Computed values

crystal	theory	remark	a-axis lattice thermal conductivity κ_lat at 600 K (r2SCAN+U, phonon BTE) [W/(m K)]	b-axis κL at 600 K from the phonon BTE with r2SCAN+U [W/(m K)]	κL along c at 600 K (r2SCAN+U, phonon BTE) [W/(m K)]	lattice thermal conductivity along the most conductive direction at 600 K (BTE, r2SCAN+U) [W/(m K)]	r2SCAN+U BTE mean phonon thermal conductivity at 600 K neglecting phonon-isotope scattering [W/(m K)]
orthorhombic perovskite LaCrO3	r²SCAN+U	without scattering by spins	3.37	2.73	3.43	3.43	3.19